First-principles data

LAK on r²SCAN geometries run on amorphous InGaZnO4, O atom (neighbours Ga at 1.85 Å (which has 4 O), Ga at 1.90 Å (3 O), Zn at 2.27 Å (5 O), In at 2.36 Å (5 O); 2.69 Å from the defect) at an O vacancy (charge +1; the missing O was bonded to 2 In and 1 Ga; nearest metals Ga at 1.9 Å, In at 2.1 Å, In at 3.0 Å, Ga at 3.7 Å and Ga at 3.7 Å) (remark: not checked against measurements; a learned potential made the glass; it may ionize in a larger cell; this form is never the stable one in HSE06) finished: ¹⁷O isotropic hyperfine coupling constant = -130 MHz, ¹⁷O hyperfine tensor eigenvalue closest to zero = -116 MHz, intermediate-magnitude principal value of the ¹⁷O hyperfine tensor = -117 MHz, ¹⁷O hyperfine principal value (largest in magnitude) = -156 MHz